Calculated properties

the V-Os-Al compound V₂Os₂Al (I4/mmm, No. 139) was studied in DFT (r2SCAN), where its ρλ figure of merit along the worst transport axis equals 54.3 ×10⁻¹⁶ Ω m².

the Ca-Pt-Au compound CaPtAu (Imma, No. 74) was studied in DFT (r2SCAN), where its ρλ figure of merit along the worst transport axis equals 24.1 ×10⁻¹⁶ Ω m².

Within DFT (r2SCAN), TiFe2Ni (P4/mmm) is found to have a ρλ figure of merit along the worst transport axis of 10.3 ×10⁻¹⁶ Ω m² and a transport spin polarization of -43 %.

Within DFT (r2SCAN), the Mg-Ni-In compound MgNi₂In₄ (R-3m, No. 166) is found to have a ρλ figure of merit along the worst transport axis of 22.3 ×10⁻¹⁶ Ω m².